Simulation summary

| Formula | Space group | Case | Theory | Remark | Result | experiment |
|---|---|---|---|---|---|---|
| rhombohedral CaNiAl₄As₂ | No. 166 | spin-orbit: if heavy | phonons alone in r2SCAN, at 300 K | - | resistivity due to electron-phonon scattering at 300 K 30.44 μΩ-cm; electron λ_mfp (300 K, r2SCAN, any SOC correction applied) 16.2 nm | - |
| rhombohedral Mn₅FeBi₃Sb₃ | No. 146 | - | phonons alone in PBEsol, with the spins held in order, at 300 K | relaxed again to a volume 11% smaller than its try's | resistivity due to electron-phonon scattering at 300 K 26.43 μΩ-cm; phonon-limited electron mean free path at 300 K 7.4 nm | - |
| Sc2AlB6 | P6/mmm | spin-orbit: if heavy | phonons alone in r2SCAN, at 300 K | - | resistivity due to electron-phonon scattering at 300 K 14.11 μΩ-cm; electron λ_mfp (300 K, r2SCAN, any SOC correction applied) 12.0 nm | - |
| cubic Be₈BC₃ | No. 221 | spin-orbit: if heavy | phonons alone in r2SCAN, at 300 K | - | resistivity due to electron-phonon scattering at 300 K 9.61 μΩ-cm; electron λ_mfp (300 K, r2SCAN, any SOC correction applied) 18.3 nm | - |
| rhombohedral Th₂CN | No. 166 | spin-orbit: if heavy | the Boltzmann equation for a metal (on r2SCAN's electron-phonon coupling, with PBEsol's spin-orbit correction) | - | resistivity due to electron-phonon scattering at 300 K 39.74 μΩ-cm; r2SCAN electron-phonon resistivity at 300 K in the lowest-resistivity direction, including any SOC correction 34.71 μΩ-cm; resistivity along the most resistive direction divided by that along the least resistive (r²SCAN, any spin-orbit correction included) 1.23; electron λ_mfp (300 K, r2SCAN, any SOC correction applied) 3.6 nm; Drude relaxation time at 300 K (r2SCAN, with any spin-orbit correction) 5.0 fs; ρ(300 K) for 8 nm × 8 nm wire (r2SCAN, SOC-corrected where applicable) 51.0 μΩ-cm | - |
| hexagonal Sc₅Sn₃O | No. 193 | spin-orbit: if heavy | the Boltzmann equation for a metal (on r2SCAN's electron-phonon coupling, with PBEsol's spin-orbit correction) | - | resistivity due to electron-phonon scattering at 300 K 95.39 μΩ-cm; r2SCAN electron-phonon resistivity at 300 K in the lowest-resistivity direction, including any SOC correction 74.46 μΩ-cm; resistivity along the most resistive direction divided by that along the least resistive (r²SCAN, any spin-orbit correction included) 1.49; electron mean free path at 300 K 5.0 nm; Drude relaxation time at 300 K (r2SCAN, with any spin-orbit correction) 19.2 fs; ρ(300 K) for 8 nm × 8 nm wire (r2SCAN, SOC-corrected where applicable) 99.2 μΩ-cm | - |
| trigonal Sc₁₂C₅S₇ | No. 162 | spin-orbit: if heavy | phonons alone in r2SCAN, at 300 K | - | resistivity due to electron-phonon scattering at 300 K 30.51 μΩ-cm; electron λ_mfp (300 K, r2SCAN, any SOC correction applied) 11.0 nm | - |
| cubic Co₂MnSn | No. 225 | - | phonons alone in PBEsol, with the spins held in order, at 300 K | - | resistivity due to electron-phonon scattering at 300 K 8.07 μΩ-cm | - |
| rhombohedral TiNbC₂ | No. 166 | spin-orbit: if heavy | phonons alone in r2SCAN, at 300 K | - | resistivity due to electron-phonon scattering at 300 K 18.84 μΩ-cm; electron λ_mfp (300 K, r2SCAN, any SOC correction applied) 5.6 nm | - |
| orthorhombic CuZn₂ | No. 63 | spin-orbit: if heavy | phonons alone in r2SCAN, at 300 K | - | resistivity due to electron-phonon scattering at 300 K 4.02 μΩ-cm; electron λ_mfp (300 K, r2SCAN, any SOC correction applied) 20.2 nm | - |
| WC-type MoC | - | spin-orbit: if heavy | phonons alone in r2SCAN, at 300 K | - | resistivity due to electron-phonon scattering at 300 K 8.44 μΩ-cm; electron λ_mfp (300 K, r2SCAN, any SOC correction applied) 22.5 nm | MoC (hexagonal): resistivity 50 μΩ cm |
| tetragonal MnCo₅Ge₂ | No. 123 | - | phonons alone in PBEsol, with the spins held in order, at 300 K | - | resistivity due to electron-phonon scattering at 300 K 10.76 μΩ-cm; phonon-limited electron mean free path at 300 K 12.5 nm | - |
| rhombohedral Sc₂B₃O | No. 166 | spin-orbit: if heavy | phonons alone in r2SCAN, at 300 K | - | resistivity due to electron-phonon scattering at 300 K 26.17 μΩ-cm; electron λ_mfp (300 K, r2SCAN, any SOC correction applied) 9.3 nm | - |
| hexagonal Cu₃Al | No. 194 | spin-orbit: if heavy | phonons alone in r2SCAN, at 300 K | - | resistivity due to electron-phonon scattering at 300 K 4.24 μΩ-cm; electron λ_mfp (300 K, r2SCAN, any SOC correction applied) 20.2 nm | - |
| hexagonal MnPd₇ | No. 187 | - | phonons alone in PBEsol, with the spins held in order, at 300 K | - | resistivity due to electron-phonon scattering at 300 K 12.87 μΩ-cm; phonon-limited electron mean free path at 300 K 14.2 nm | - |
| HfTaB2N | R3m | spin-orbit: if heavy | the Boltzmann equation for a metal (on r2SCAN's electron-phonon coupling, with PBEsol's spin-orbit correction) | - | resistivity due to electron-phonon scattering at 300 K 18.25 μΩ-cm; r2SCAN electron-phonon resistivity at 300 K in the lowest-resistivity direction, including any SOC correction 15.94 μΩ-cm; resistivity along the most resistive direction divided by that along the least resistive (r²SCAN, any spin-orbit correction included) 1.61; electron λ_mfp (300 K, r2SCAN, any SOC correction applied) 9.8 nm; Drude relaxation time at 300 K (r2SCAN, with any spin-orbit correction) 11.8 fs; ρ(300 K) for 8 nm × 8 nm wire (r2SCAN, SOC-corrected where applicable) 32.9 μΩ-cm | - |
| cubic Y₂NiZn | No. 225 | spin-orbit: if heavy | phonons alone in r2SCAN, at 300 K | - | resistivity due to electron-phonon scattering at 300 K 29.98 μΩ-cm; electron λ_mfp (300 K, r2SCAN, any SOC correction applied) 5.2 nm | - |
| cubic Lu₃GaN | No. 221 | spin-orbit: if heavy | the Boltzmann equation for a metal (on r2SCAN's electron-phonon coupling, with PBEsol's spin-orbit correction) | - | resistivity due to electron-phonon scattering at 300 K 25.59 μΩ-cm; r2SCAN electron-phonon resistivity at 300 K in the lowest-resistivity direction, including any SOC correction 25.59 μΩ-cm; resistivity along the most resistive direction divided by that along the least resistive (r²SCAN, any spin-orbit correction included) 1.00; electron λ_mfp (300 K, r2SCAN, any SOC correction applied) 8.4 nm; Drude relaxation time at 300 K (r2SCAN, with any spin-orbit correction) 15.8 fs; ρ(300 K) for 8 nm × 8 nm wire (r2SCAN, SOC-corrected where applicable) 55.0 μΩ-cm | - |
| Co8Pt | P-31m | - | phonons alone in PBEsol, with the spins held in order, at 300 K | - | resistivity due to electron-phonon scattering at 300 K 3.18 μΩ-cm; phonon-limited electron mean free path at 300 K 50.2 nm | - |
| orthorhombic Y₃BiTe₂ | No. 71 | spin-orbit: if heavy | the Boltzmann equation for a metal (on r2SCAN's electron-phonon coupling, with PBEsol's spin-orbit correction) | - | resistivity due to electron-phonon scattering at 300 K 36.06 μΩ-cm; r2SCAN electron-phonon resistivity at 300 K in the lowest-resistivity direction, including any SOC correction 34.52 μΩ-cm; resistivity along the most resistive direction divided by that along the least resistive (r²SCAN, any spin-orbit correction included) 1.11; electron λ_mfp (300 K, r2SCAN, any SOC correction applied) 4.9 nm; Drude relaxation time at 300 K (r2SCAN, with any spin-orbit correction) 6.4 fs; ρ(300 K) for 8 nm × 8 nm wire (r2SCAN, SOC-corrected where applicable) 46.5 μΩ-cm | - |
| orthorhombic Fe₃Pt | No. 71 | - | phonons alone in PBEsol, with the spins held in order, at 300 K | - | resistivity due to electron-phonon scattering at 300 K 4.17 μΩ-cm; phonon-limited electron mean free path at 300 K 41.1 nm | - |
| tetragonal VMnCo₄Ge₂ | No. 123 | - | phonons alone in PBEsol, with the spins held in order, at 300 K | - | resistivity due to electron-phonon scattering at 300 K 73.19 μΩ-cm | - |
| orthorhombic Cu₄ZnAl | No. 38 | spin-orbit: if heavy | phonons alone in r2SCAN, at 300 K | - | resistivity due to electron-phonon scattering at 300 K 4.25 μΩ-cm; electron λ_mfp (300 K, r2SCAN, any SOC correction applied) 20.1 nm | - |
| cubic Laves phase CuBe₂ | - | spin-orbit: if heavy | phonons alone in r2SCAN, at 300 K | - | resistivity due to electron-phonon scattering at 300 K 4.77 μΩ-cm; electron λ_mfp (300 K, r2SCAN, any SOC correction applied) 30.2 nm | - |
| rhombohedral Ti₂Cu₂Be₁₅ | No. 166 | spin-orbit: if heavy | phonons alone in r2SCAN, at 300 K | - | resistivity due to electron-phonon scattering at 300 K 15.06 μΩ-cm; electron λ_mfp (300 K, r2SCAN, any SOC correction applied) 10.8 nm | - |
| cubic GdFePd₆ | No. 225 | - | phonons alone in PBEsol, with the spins held in order, at 300 K | - | resistivity due to electron-phonon scattering at 300 K 12.10 μΩ-cm; phonon-limited electron mean free path at 300 K 21.0 nm | - |
| trigonal In₃AsTe₂ | No. 164 | spin-orbit: if heavy | the Boltzmann equation for a metal (on r2SCAN's electron-phonon coupling, with PBEsol's spin-orbit correction) | - | resistivity due to electron-phonon scattering at 300 K 15.68 μΩ-cm; r2SCAN electron-phonon resistivity at 300 K in the lowest-resistivity direction, including any SOC correction 15.66 μΩ-cm; resistivity along the most resistive direction divided by that along the least resistive (r²SCAN, any spin-orbit correction included) 1.00; electron λ_mfp (300 K, r2SCAN, any SOC correction applied) 10.7 nm; Drude relaxation time at 300 K (r2SCAN, with any spin-orbit correction) 8.6 fs; ρ(300 K) for 8 nm × 8 nm wire (r2SCAN, SOC-corrected where applicable) 36.7 μΩ-cm | - |
| orthorhombic NbGaSi | No. 43 | spin-orbit: if heavy | phonons alone in r2SCAN, at 300 K | - | resistivity due to electron-phonon scattering at 300 K 20.57 μΩ-cm; electron λ_mfp (300 K, r2SCAN, any SOC correction applied) 8.8 nm | - |
| trigonal Sc₃CS₂ | No. 164 | spin-orbit: if heavy | phonons alone in r2SCAN, at 300 K | - | resistivity due to electron-phonon scattering at 300 K 22.35 μΩ-cm; electron λ_mfp (300 K, r2SCAN, any SOC correction applied) 8.1 nm | - |
| hexagonal Sc₄Be₃Si₅ | No. 187 | spin-orbit: if heavy | phonons alone in r2SCAN, at 300 K | - | resistivity due to electron-phonon scattering at 300 K 17.40 μΩ-cm; electron λ_mfp (300 K, r2SCAN, any SOC correction applied) 10.8 nm | - |
| hexagonal Ti₂Ge | No. 189 | spin-orbit: if heavy | phonons alone in r2SCAN, at 300 K | - | resistivity due to electron-phonon scattering at 300 K 35.95 μΩ-cm; electron mean free path at 300 K 6.8 nm | - |
| FeNi9 | P4/m | - | phonons alone in PBEsol, with the spins held in order, at 300 K | - | resistivity due to electron-phonon scattering at 300 K 2.01 μΩ-cm; phonon-limited electron mean free path at 300 K 71.5 nm | - |